DFT results

At the SCAN level, TiTa (space group P-3m1) (remark: doubtful: it includes the strain energy of another functional's geometry) shows a formation energy per atom of 0.16 eV per atom.

At the DFT (PBE) level, HfZr2NbO8 (space group C222) (remark: doubtful: it includes the strain energy of another functional's geometry) shows a formation energy per atom of -3.17 eV per atom.

At the PBE+U level, Hg2VO4 (space group Fd-3m) shows a formation energy per atom of -1.34 eV per atom.

At the DFT (PBE) level, Mn3NiAs8 (space group P2/m) shows a formation energy per atom of -0.22 eV per atom.